Simulation summary

According to r²SCAN+SOC, In4PAsSb2 (space group Cm) has a formation energy of -0.27 eV/atom.

According to RPA@r²SCAN, KPS2 (space group P-3m1) has a formation energy of -0.47 eV/atom.

According to r²SCAN+SOC, ordered CGe0.5Si3.5 (space group R3m) (remark: doubtful: it includes the strain energy of another functional's geometry) has a formation energy of 0.30 eV/atom.

At the r²SCAN+D3(BJ) level, Sn3HfSe8 (space group P-3m1) shows a formation energy of -0.68 eV/atom.